First-principles data

DFT (r2SCAN) run on Y2Ge2O7 in P43212 finished: shear modulus μ = 61 GPa, E = 161 GPa